Computed values

Crystal; Space group; System; Method; Specific surface energy [J/m²]
In5SbAs2P2; C2; (101) surface; r2SCAN+rVV10; 0.71